{"formula": "Pb4SnSe5", "sg": "I4/mmm, no. 139", "case": "(100) slab, slab thickness = 6.6 Å", "xc": "r²SCAN", "remark": "doubtful: it includes the strain energy of another functional's geometry", "surface formation energy [J/m2]": 0.56}
{"formula": "awaruite (Ni3Fe)", "case": "(111) slab, slab thickness = 4.1 Å", "xc": "WC", "remark": "doubtful: it includes the strain energy of another functional's geometry", "surface formation energy [J/m2]": 2.33}
{"formula": "PbSi2C3", "sg": "Imm2, no. 44", "case": "(100) slab, slab thickness = 9.8 Å", "xc": "GGA-PBE", "surface formation energy [J/m2]": 1.97}
{"formula": "NiAs-type ZrTe", "case": "(10-10) slab, slab thickness = 12.8 Å", "xc": "GGA-PBEsol", "surface formation energy [J/m2]": 0.97}
{"formula": "B2 NiAl", "case": "(110) slab, slab thickness = 10.2 Å", "xc": "DFT-LDA", "remark": "doubtful: it includes the strain energy of another functional's geometry", "surface formation energy [J/m2]": 2.10}
{"formula": "anatase-type ZrO2", "case": "(001) slab, slab thickness = 13.5 Å", "xc": "rigid-ion Morse (force field)", "surface formation energy [J/m2]": 1.69, "experiment": "ZrO2 (amorphous): mean surface energy 0.7 J/m² (surface enthalpy, derived from calorimetric data)"}
{"formula": "LiZrNbCu", "sg": "Pmm2, no. 25", "case": "(010) slab, slab thickness = 15.2 Å", "xc": "GGA-PBE", "surface formation energy [J/m2]": 1.34}
{"formula": "Ir2Cu", "sg": "I4/mcm, no. 140", "case": "(101) slab, slab thickness = 5.3 Å", "xc": "PET-MAD-S 1.6 (machine-learned potential)", "surface formation energy [J/m2]": 1.82}
{"formula": "Ag2In", "sg": "R3m", "case": "(11-20) surface, 6.1 Å film", "xc": "DFT-LDA", "surface formation energy [J/m2]": 0.87}
{"formula": "orthorhombic PtSi", "sg": "Pnma", "case": "(010) surface, 7.2 Å film", "xc": "SevenNet-l3i5 (machine-learned potential)", "surface formation energy [J/m2]": 1.21}
{"formula": "Hg2ZnSeTe2", "sg": "I-4m2, no. 119", "case": "(100) slab, slab thickness = 4.5 Å", "xc": "GGA-PBE", "surface formation energy [J/m2]": 0.11}
{"formula": "L12 MnPt3", "sg": "Pm-3m", "case": "(111) surface, 8.9 Å film", "xc": "r²SCAN", "remark": "doubtful: it includes the strain energy of another functional's geometry", "surface formation energy [J/m2]": 1.74}